Simulation summary

| Crystal | System | Method | Remark | Result |
|---|---|---|---|---|
| nitrogen vacancy with an added oxygen atom near the interface of Si3N4 deposited on the polar faces of Al0.25Ga0.75N | amorphous Si3N4 on Al0.25Ga0.75N(000-1) (N face), interface no. 2, 1.4 Å from the interface into the Si3N4 | HISS | one site in one model; not checked against measurements | binding energy (positive if bound) relative to a free O atom (charge +1 before and after) 7.79 eV; binding energy (positive if bound) relative to a free O atom (charge 0 before and after) 7.46 eV; binding energy (positive if bound) relative to a free O atom (charge -1 before and after) 7.34 eV; binding energy (positive if bound) relative to a free O atom (Fermi level at the VBM of Al0.25Ga0.75N) 7.79 eV; binding energy (positive if bound) relative to a free O atom (Fermi level at mid-gap of Al0.25Ga0.75N) 7.79 eV; binding energy (positive if bound) relative to a free O atom (Fermi level at the CBM of Al0.25Ga0.75N) 7.34 eV |
| V_N–O complex near the HfO2/GaN(0001) interface | 1.5 Å deep in GaN, interface 1, Ga-face (0001) GaN/HfO2 | HISS | one site in one model; not checked against measurements | binding energy (positive if bound) relative to a free O atom (charge 0 before and after) 7.56 eV |